We ran r2SCAN on r2SCAN+rVV10 geometries on an isolated AlN(0001) slab of 6 cation planes built from the P6_3mc wurtzite phase (2×2 cell, with 4 × (Cl⁻ added on the positive face and H⁺ added on the negative face) per 33 Å² cell) (remark: not checked against measurements; unsure, as the film's gap is nearly or fully closed in r2SCAN+rVV10; sensitive to the arrangement of H) and found that its vacuum level difference between the polar faces (positive minus negative) is 5.03 eV.